formula  symmetry  system  theory  computed minimum direct energy gap [eV]
C7H9N  Fdd2  external pressure of 1 GPa  HSE06+D3  5.308